Simulation summary

HSE predicts that RaBaZrPoO₆ in R3, No. 146 has a formation energy from the elements of -2.53 eV/atom. GGA-PBE predicts that TmPtIn in P-62m has a formation energy from the elements of -0.99 eV/atom. r²SCAN predicts that Fe2NiPt in P4/mmm has a formation energy from the elements of -0.25 eV/atom. r2SCAN+rVV10 predicts that Rb₃TaTe₅ in P-62m, No. 189 has a formation energy from the elements of -0.84 eV/atom. r2SCAN+U gives Fe₂Cr₃O₁₂ in Pbcn, No. 60 a formation energy from the elements of -1.63 eV/atom. optB86b-vdW predicts that SbBr₅ in P6₃/mmc, No. 194 has a formation energy from the elements of -0.30 eV/atom. r2SCAN+D4 predicts that (NS2)(AsF6) in C2/m has a formation energy from the elements of -1.54 eV/atom. In experiments on (NS2)(AsF6) (phase not stated), the formation enthalpy is -1413.8 kJ/mol (298 K, fluorine reaction calorimetry). r2SCAN+U gives Li₂FeF₄ in I4/mmm, No. 139 a formation energy from the elements of -2.84 eV/atom.